Computed values

MS2 run on NbZn2Mg (P4/mmm) (remark: doubtful: it includes the strain energy of another functional's geometry) finished: formation enthalpy = -0.1 eV atom⁻¹
HSE run on CuHg2AlSe4 (I-4, #82) (remark: doubtful: it includes the strain energy of another functional's geometry) finished: formation enthalpy = -0.6 eV atom⁻¹
GGA-PBEsol run on Nb2Pt (I4/mcm, #140) finished: formation enthalpy = -0.4 eV atom⁻¹
BEEF-vdW run on InAlBi2 (Pmmn) finished: formation enthalpy = 0.1 eV atom⁻¹
WC run on LaAu4Ag2 (I4/mmm, #139) finished: formation enthalpy = -0.4 eV atom⁻¹
HSE run on TaGeSi (F222, #22) (remark: doubtful: it includes the strain energy of another functional's geometry) finished: formation enthalpy = -0.3 eV atom⁻¹
GGA-PBEsol run on ordered Cd0.6Zn0.4S (I-4m2, #119) finished: formation enthalpy = -0.7 eV atom⁻¹
r²SCAN+SOC run on ScRh3B2 (P6/mmm, #191) finished: formation enthalpy = -0.7 eV atom⁻¹